| crystal | space group | functional | remark | excess enthalpy over a mechanical mixture of P63/mmc TiAg3 and P63/mmc TiAl3 [meV per atom] |
|---|---|---|---|---|
| Ag2AlTi | Cmcm | HSE | doubtful: the cell and its end members may not have kept one structure | 2.591 |